Crystal; Symmetry; System; Method; Result
SnGe4Te5; Cm; +2.4% biaxial strain in the (001) plane, other dimensions held; DFT-r2SCAN; "mean distance to the nearest neighbour 2.866 Å; shortest distance from Te to its first shell of neighbours 2.828 Å; longest distance from Te to its first shell of neighbours 3.478 Å"
MoWTa; Fmm2, No. 42; under biaxial strain of +3% in the (001) plane, other dimensions fixed; DFT-PBE; "mean distance to the nearest neighbour 2.767 Å; shortest distance from W to its first shell of neighbours 2.738 Å; longest distance from W to its first shell of neighbours 2.884 Å"
PdPtNb6; P4/mmm, No. 123; keeping the W6PtPd lattice; DFT-PBE; "mean distance to the nearest neighbour 2.814 Å; mean distance from the Nb site to its 12 nearest neighbours 2.819 Å"
PtTaS4; P2/m, No. 10; keeping the VPtS4 lattice; PBE+D3(BJ); "mean distance to the nearest neighbour 2.412 Å; mean distance from the Ta site to its 6 nearest neighbours 2.443 Å"
ordered Zr0.25Ti0.75N; R-3m, No. 166; under biaxial strain of +1.6% in the (0001) plane, other dimensions fixed; DFT-PBEsol; "mean distance to the nearest neighbour 2.159 Å; shortest distance from Zr to its first shell of neighbours 2.254 Å; longest distance from Zr to its first shell of neighbours 2.254 Å"
MgZn5S6; Cm; +3% uniaxial strain along [001], other dimensions held; DFT-PBE; "mean distance to the nearest neighbour 2.388 Å; shortest distance from S to its first shell of neighbours 2.375 Å; longest distance from S to its first shell of neighbours 2.485 Å"
beta-gallium(III) selenide; Cc, No. 9; under biaxial strain of -1.5% in the (100) plane, other dimensions fixed; DFT-PBE; "mean distance to the nearest neighbour 2.417 Å; shortest distance from Se to its first shell of neighbours 2.373 Å; longest distance from Se to its first shell of neighbours 2.503 Å"
MoReTe4; -; nanosheet; DFT-PBE; "mean distance to the nearest neighbour 2.705 Å; height between the outermost atoms 4.048 Å; lattice constant a 3.441 Å; lattice constant b 6.379 Å; mean distance from the Re site to its 8 nearest neighbours 2.787 Å"
aluminum nitride (AlN); P63mc, No. 186; keeping the NbN lattice; DFT-PBEsol; "mean distance to the nearest neighbour 1.903 Å; mean distance from the Al site to its 4 nearest neighbours 2.037 Å"
ordered Ga0.75Al0.25As; P3m1, No. 156; under uniaxial strain of +3.6% in the [0001] direction, other dimensions fixed; DFT-r2SCAN; "mean distance to the nearest neighbour 2.471 Å; shortest distance from Al to its first shell of neighbours 2.468 Å; longest distance from Al to its first shell of neighbours 2.533 Å"
Pt3Co3Fe2; P-4m2, No. 115; under uniaxial strain of +2.4% in the [001] direction, other dimensions fixed; DFT-PBE; "mean distance to the nearest neighbour 2.629 Å; shortest distance from Co to its first shell of neighbours 2.622 Å; longest distance from Co to its first shell of neighbours 2.731 Å"
AlGa2InP4; Cm, No. 8; [010]–[001] shear strain: +4.5%; DFT-PBEsol; "mean distance to the nearest neighbour 2.371 Å; shortest distance from Al to its first shell of neighbours 2.341 Å; longest distance from Al to its first shell of neighbours 2.411 Å"
W6TaTi; Pmmm, No. 47; under biaxial strain of +1.6% in the (001) plane, other dimensions fixed; DFT-r2SCAN; "mean distance to the nearest neighbour 2.776 Å; shortest distance from W to its first shell of neighbours 2.766 Å; longest distance from W to its first shell of neighbours 2.809 Å"
HfZrSe4; -; sheet, +1% biaxial strain in its plane; DFT-PBEsol; "mean distance to the nearest neighbour 2.665 Å; height between the outermost atoms 3.121 Å; shortest distance from Se to its first shell of neighbours 2.659 Å; longest distance from Se to its first shell of neighbours 2.685 Å"
WMo2S4TeSe; -; sheet, +3% biaxial strain in its plane; DFT-PBEsol; "mean distance to the nearest neighbour 2.454 Å; height between the outermost atoms 3.622 Å; shortest distance from Mo to its first shell of neighbours 2.397 Å; longest distance from Mo to its first shell of neighbours 2.725 Å"
halite (sodium chloride); -; keeping the AgCl lattice; DFT-r2SCAN; "mean distance to the nearest neighbour 2.771 Å; mean distance from the Na site to its 6 nearest neighbours 2.771 Å"